Task: estimate the DFT-r2SCAN result for the (11-20) facet of ordered ZnS0.25Se0.75 [R3m, #160] (film thickness 9.8 Å).
Answer: theoretical E_gap 2.50 eV

Q: What does DFT-r2SCAN give for RuRhAl2 [P4/mmm, #123] (remark: doubtful)?
A: The electronic DOS in a window of about ±0.4 eV centered on the Fermi energy is 0.355 states/eV per atom.

Task: estimate the PET-OMat-S (machine-learned potential) result for LaSnPb2 [P4/mmm, #123].
Answer: transverse elastic wave velocity in the polycrystal 1.398 km/s and elastic-constant Debye temperature TD 150.3 K

Task: estimate the vdW-DF-C09 result for the (100) surface of RuCuAl4 [I422] (9.0 Å film).
Answer: E_vac − EF 4.22 eV

Task: estimate the DFT-PBEsol result for the neutral Rh self-interstitial (Rh_{i}) in Rh2Bi [Fm-3m, #225] (24-atom simulation cell).
Answer: electronic DOS in a window of about ±0.4 eV centered on the Fermi energy 0.521 states/eV per atom

Task: estimate the PET-MAD-S 1.6 (machine-learned potential) result for the (100) facet of IrPdGe [P4/nmm, #129] (film thickness 5.8 Å).
Answer: surface formation energy 1.63 J/m^2

Task: estimate the DFT-PBEsol result for the (11-20) facet of ordered Zr0.5Ti0.5N [R-3m, #166] (film thickness 4.7 Å).
Answer: surface formation energy 2.96 J/m^2

Q: What does DFT-PBEsol give for As-site S (S_{As}) in SrCu2As2 [P-3m1, #164] (dopant: S, 16.7%)?
A: The electronic DOS in a window of about ±0.4 eV centered on the Fermi energy is 0.607 states/eV per atom.